First-principles data

r2SCAN predicts that Hf2CN (R-3m) has an electronic density of states near the Fermi level (within about 0.2 eV) of 0.218 states/eV per atom and a ⟨v_F⟩ of 9.379 10⁵ m/s.